Simulation summary

1. Mg3CdTe4 (P-4m2), interstitial F: r2SCAN+rVV10 effective volume of one added fluorine atom -4.9 Å³, change in the cell's net magnetic moment due to a single fluorine interstitial 0.00 μ_B